{"compound": "orthorhombic Ba₂LaInSe₅", "space_group": "#36", "method": "r2SCAN+rVV10", "magnetic moment [μB per atom]": 0.00}